Computed values

compound & space group & case & functional & total boron spin population [electrons] & total nitrogen spin population [electrons] & total silicon spin population [electrons] \\
\hline
h-BN & P63/mmc, #194 & silicon substituting for boron neighboring silicon substituting for boron, in the +1 charge state with spin 1/2, roughly C1 point symmetry, at the measured lattice & PBEsol on HSE06 geometries & 0.12 & 0.31 & 0.57 \\